crystal	symmetry	theory	result
SnSb₄As₃	R3m	r2SCAN, from the Fermi surface	average unscreened plasma frequency 3.24 eV
cesium zinc antimonide CsZnSb	P6₃/mmc	r2SCAN+rVV10	net magnetization 0.00 μ_B/atom